When Mg5Cu4 (#12) is calculated with r2SCAN meta-GGA, the enthalpy of formation is -0.04 eV/atom.
When Ti2CrNi (#225) is calculated with r2SCAN meta-GGA, the enthalpy of formation is -0.11 eV/atom.
We ran r2SCAN meta-GGA on Rb3NaSi4 (#14) and found that its enthalpy of formation is -0.12 eV/atom.
We ran r2SCAN meta-GGA on Sr3Pt2Al2 (#57) and found that its enthalpy of formation is -0.78 eV/atom.
When Ca4NiAu (#15) is calculated with r2SCAN meta-GGA, the enthalpy of formation is -0.31 eV/atom.
We ran r2SCAN meta-GGA on Ag8TiS6 (Pna21) and found that its enthalpy of formation is -0.40 eV/atom.
When Rb2Tl3I5 (#12) is calculated with r2SCAN+rVV10, the enthalpy of formation is -1.07 eV/atom.
When La2Cu3Si3 (#38) is calculated with r2SCAN meta-GGA, the enthalpy of formation is -0.64 eV/atom.
When Ca3SiN (#221) is calculated with r2SCAN meta-GGA, the enthalpy of formation is -0.75 eV/atom.
When NaLiPo (#62) is calculated with r2SCAN+rVV10, the enthalpy of formation is -0.99 eV/atom.
When Gd4Ni2Zn3 (#10) is calculated with r2SCAN meta-GGA, the enthalpy of formation is -0.34 eV/atom.
We ran r2SCAN meta-GGA on Y2Mg17Ru4 (#121) and found that its enthalpy of formation is -0.04 eV/atom.
When Mg6Ag5Bi (#71) is calculated with r2SCAN meta-GGA, the enthalpy of formation is -0.16 eV/atom.
We ran r2SCAN meta-GGA on Na3AgHf2Se6 (#12) and found that its enthalpy of formation is -1.34 eV/atom.
When WGa4 (#229) is calculated with r2SCAN meta-GGA, the enthalpy of formation is -0.09 eV/atom.
When Tl2In2CrCl6 (#12) is calculated with r2SCAN+U+rVV10, the enthalpy of formation is -1.08 eV/atom.